Computed values

crystal, symmetry, case, theory, remark, result
ordered Hg0.5Zn0.5O, I-42d, "point defect Ag_Hg, substituted fraction x = 1/8", GGA-PBEsol, -, energy of substitution 1.04 eV
CaZnIn, Pnma, -, r2SCAN+SOC, -, DOS within ~0.4 eV of EF 0.382 states/eV per atom
Ta2NiGe, P21/m, "(010) surface plane, 3.6 Å thin film", r2SCAN+rVV10, -, DOS within ~0.2 eV of EF 0.767 states/eV per atom
Cs2MoOF5, -, "(100) thin film, ≈10-Å-thick layer, film plane {110} in the underlying cubic frame, outermost F exchanged for Br", r²SCAN, -, net spin moment 0.11 μB per atom
La8Bi2SbAs3Te2, P-1, -, r²SCAN, -, "DOS within ~0.4 eV of EF 0.315 states/eV per atom; energy of mixing ΔE_mix (reference states: La4BiAs2Te and La4BiSb2Te, both in space group P-1) 17.75 meV atom⁻¹"
Fe3Co2Ni3B4, Cm, -, GGA-PBEsol, -, formation energy -0.32 eV per atom
CaPt3P, I4mm, "(100) surface plane, 4.0 Å thin film", HSEsol+SOC, -, DOS within ~0.2 eV of EF 0.275 states/eV per atom
RuNiCuAl2, I4mm, -, r²SCAN, -, mean atomic volume 12.4 Å3/atom
Fe4Co, Fmmm, -, SevenNet-l3i5 (machine-learned potential), -, mean atomic volume 11.4 Å3/atom
AlTiSiN, P63mc, "(10-10) surface, 12.3 Å film", GGA-PBEsol, "doubtful: the cells may differ in a second way, such as a distortion that only some of them made, so their differences needn't come from the stated change", surface energy γ 1.47 J/m^2
Sr2MgIr3Sb4, C222, -, GGA-PBEsol, -, DOS within ~0.4 eV of EF 0.514 states/eV per atom
Mg4YCu2, R-3m, "(10-11) surface plane, 8.1 Å thin film", r2SCAN+SOC, -, calculated electronic band gap 0.00 eV
Hf2Zr3N4, P-3m1, "(10-11) surface plane, 8.2 Å thin film", r²SCAN, -, mean nearest-neighbour distance 2.175 Å; film thickness t from the outermost nuclear positions 7.346 Å; minimum nearest-neighbour distance 2.024 Å
Li3SmBi2, P-3m1, -, v2-sregTM, -, net spin moment 0.90 μB per atom
Ca2CdI6, P-31m, "2D sheet, number of layers: 4", optB86b-vdW, doubtful: the result may owe much to the strain of another method's geometry, ionization potential 6.65 eV
AgAl2Cu2, P4/m, -, PET-MAD-S 1.6 (machine-learned potential), -, bulk elastic modulus 111 GPa
Y2InSn2, P4/mbm, "(100) surface, 7.7 Å film", HISS, doubtful, DOS within ~0.2 eV of EF 0.346 states/eV per atom
BaCuAs, I41md, -, GGA-PBEsol, -, GH 35.24 GPa; polycrystalline Young's modulus (Hill) 88.02 GPa; C11 103.2 GPa; C12 31.54 GPa; C13 34.04 GPa; C33 122.4 GPa
AuTlS2, P4/mbm, "(100) surface plane, 14.8 Å thin film", r²SCAN, -, EA 5.00 eV
Rh2Cu2Zn3, R-3m, -, PET-OMat-S (machine-learned potential), -, C44 26.65 GPa; Poisson's ratio νH in the Hill approximation 0.386
AuCu, Pm-3m, "Zr substituting for Au, 1 in 16", r²SCAN, -, cell length a 3.080 Å; mean distance between the dopant and its 8 nearest neighbours 2.736 Å; relative variation of the volume per atom 0.641 %
Ir2NiO6, P42/mnm, "(001) surface plane, 9.2 Å thin film", r²SCAN, -, DOS within ~0.2 eV of EF 0.434 states/eV per atom; spin polarisation near the Fermi level 55.39 %; highest spin moment of any atom 1.411 μ_B
InSiS3, P-31m, "2D sheet, 1 layer thick", HSE12s, -, "calculated direct gap Eg,dir 3.083 eV"
CrCo3, Pm-3m, "point defect W_Cr, substituted fraction x = 1/8", LDA, doubtful, total magnetic moment per cell 0.343 μ_B